Calculated properties

Formula; Case; Method; Remark; Core-level Ge 3d5/2 binding energy (from the vacuum level of the adsorbate-free surface, calibrated to one measured line) [eV]; Core-level Ge 3d5/2 binding-energy shift (relative to the substrate's own line) [eV]
Ge(111), with one H on each top Ge atom; "surface Ge atom (bonded to 3 Ge, and to Hf of the adsorbate; 0.3 Å above the adsorbate-free surface's top heavy atom) beside the adsorbed product of the step Ge-H* + Hf(NMe2)4 → Ge-Hf(NMe2)3* + HNMe2, coverage 0.80 per nm²"; HSE06 ΔSCF on r2SCAN+rVV10 geometries; "its lab check passed, but had no case like this; a 3p hole stands in for the 3d one; the product may have lower forms"; 33.51; -0.31